Calculated properties

NiCp(NO) adsorbed on Ni-terminated δ-Ni2Si(100) (axes b < a < c) precovered with 15.3 Si per nm² (surface cell area 1.05 nm²) was studied in rev-vdW-DF2, where its d_N–O of the adsorbed species equals 1.47 Å.